DFT results

1. rock-salt CSi, Al dopant on a Si site, 3.7% Al doping: LDA (remark: doubtful) density of states within about 0.4 eV of the Fermi level 0.145 states/eV per atom